First-principles data

Ir₃PtGe₄ in #6, substitutional Cu on the Ir site (site 1 of 3), 1 in every 12 substituted
functional: r2SCAN
density of states within about 0.4 eV of the Fermi level: 0.244 states/eV per atom

(100)-oriented In₃Al₂N₂P₃ surface in #44, 3.8 Å thin film
functional: PBEsol
electron affinity: 4.3 eV

Ti₅GaSi₂ in #140, neutral Ga vacancy, cell size N_atoms = 32
functional: HSE06
density of states within about 0.4 eV of the Fermi level: 0.799 states/eV per atom

SrGaAlS₄ in #125
functional: rev-vdW-DF2
computed band gap: 2.4 eV

La₂Ir in #164
functional: PBEsol
density of states within about 0.2 eV of the Fermi level: 0.826 states/eV per atom
mean Fermi velocity: 4.009 10⁵ m/s

HfFeB4 in Cmmm
functional: HSE06
density of states within about 0.4 eV of the Fermi level: 0.222 states/eV per atom

Ca4AlGa3As4O4 in Cm
functional: r2SCAN
mean electron mass: 0.30 m_e

Mg₅Zr₄ in #139
functional: EAM (force field)
bulk modulus: 81 GPa

YAg₂Si₂ in #139, neutral interstitial N atom, cell size N_atoms = 25
functional: r2SCAN
density of states within about 0.4 eV of the Fermi level: 0.223 states/eV per atom

Ta₁₄AuS₂ in #148, substitutional Cl on the S site, 1 in every 4 substituted
functional: PBEsol
density of states within about 0.4 eV of the Fermi level: 0.692 states/eV per atom

Ca₃MgO₄ in #65
functional: GW (G0W0@PBEsol)
computed widest gap near the Fermi level: 5.891 eV
computed gap between filled and empty levels: 5.891 eV

inverse Heusler Mn₂FeGa in #216
functional: PBEsol
remark: doubtful
density of states within about 0.2 eV of the Fermi level: 0.971 states/eV per atom
mean Fermi velocity: 1.345 10⁵ m/s
spin polarisation near the Fermi level: 88.63 %
shear modulus (Hill average): 72.88 GPa
Young's modulus (Hill average): 193.4 GPa
elastic constant C11: 224.4 GPa

LaNiGa₃ in #107, substitutional Ba on the La site, 1 in every 5 substituted
functional: BEEF-vdW
density of states within about 0.4 eV of the Fermi level: 0.549 states/eV per atom

trichromium silicide in #223, substitutional Y on the Cr site, 1 in every 24 substituted
functional: HSE06
substitution energy: 3.0 eV

CuVO₃ in #204
functional: PBEsol
remark: doubtful: the average over energy may be far from the value at the Fermi level itself, and can even change the other way
density of states within about 0.4 eV of the Fermi level: 0.542 states/eV per atom

PtPd₉Ag₂ in #123, neutral Ag antisite on the Pd site (site 4 of 4), cell size N_atoms = 24
functional: r2SCAN
largest shift of a host atom: 0.038 Å

Hf2Co3Si4 in P21/c
functional: r2SCAN-L
remark: doubtful: it includes the strain energy of another functional's geometry
energy of formation: -0.7 eV/atom

kaliochalcite (KH₃Cu₂S₂O₁₀), neutral O vacancy (site 4 of 4), cell size N_atoms = 36
functional: HISS
computed gap between filled and empty levels: 3.679 eV
net spin moment of the cell: 4 μB
largest spin moment on one atom: 0.834 μB

WReS₂Se₂ in #8
functional: rev-vdW-DF2
reflectance at 589 nm: 36.51 %
refractive index at 589 nm: 3.819
extinction coefficient at 589 nm: 0.917
refractive index at 193 nm: 1.786
extinction coefficient at 193 nm: 2.373

AgCuIn₂Se₄ in #121, substitutional Sb on the Se site, 1 in every 16 substituted
functional: SG4
remark: doubtful: it includes the strain energy of another functional's geometry
substitution energy: 1.4 eV

MnPdP in #157, neutral P vacancy (9-fold site), relative to the pure elements, supercell of 27 atoms
functional: HSE06
remark: doubtful: it includes the strain energy of another functional's geometry
defect formation energy: 1.5 eV

CsCrVCl₆ in #149
functional: BEEF-vdW
net moment: 0.7 μB/atom

AlB2-type scandium diboride, substitutional Ba on the Sc site, 1 in every 8 substituted
functional: LDA
remark: doubtful: it includes the strain energy of another functional's geometry
substitution energy: 7.3 eV

AgBC4N4 in P-43m, Se substituting for N, 1 in 16
functional: HSE06
remark: doubtful: it includes the strain energy of another functional's geometry
substitution energy: 3.0 eV